DFT results

| crystal | symmetry | case | method | remark | result |
|---|---|---|---|---|---|
| BaAuSb | P63/mmc | holes | r2SCAN with spin–orbit coupling | The undoped crystal's own electrons and holes change the coefficient by 10 μV/K or more up to 10²⁰ per cm³ at 300 K, up to 10²⁰ at 600 K and up to 10²⁰ at 900 K, and the second set's often at heavier doping and lower temperature too. Those values, of which some even have their sign reversed, hang on the overlap, and on giving electrons and holes the same relaxation time. r2SCAN can close a real gap | Seebeck coefficient at 900 K (doping 1e+18 per cm³) -20 μV/K; Seebeck coefficient at 900 K (doping 1e+19 per cm³) -16 μV/K; Seebeck coefficient at 900 K (doping 1e+20 per cm³) 17 μV/K; Seebeck coefficient at 900 K (doping 1e+21 per cm³) 56 μV/K |
| ordered Mg0.2Cd0.8S | R3m | p-type transport | HSE06 with spin–orbit coupling | - | Seebeck coefficient at 900 K (doping 1e+18 per cm³) 711 μV/K; Seebeck coefficient at 900 K (doping 1e+19 per cm³) 513 μV/K; Seebeck coefficient at 900 K (doping 1e+20 per cm³) 319 μV/K; Seebeck coefficient at 900 K (doping 1e+21 per cm³) 153 μV/K |
| clinobarylite (BaBe2Si2O7) | - | conduction electrons | r2SCAN with spin–orbit coupling | - | Seebeck coefficient at 900 K (doping 1e+18 per cm³) -536 μV/K; Seebeck coefficient at 900 K (doping 1e+19 per cm³) -339 μV/K; Seebeck coefficient at 900 K (doping 1e+20 per cm³) -158 μV/K |
| Rb2CdO2 | Pbcn | conduction electrons | HSE06 with spin–orbit coupling | - | Seebeck coefficient at 900 K (doping 1e+18 per cm³) -514 μV/K; Seebeck coefficient at 900 K (doping 1e+19 per cm³) -318 μV/K; Seebeck coefficient at 900 K (doping 1e+20 per cm³) -141 μV/K |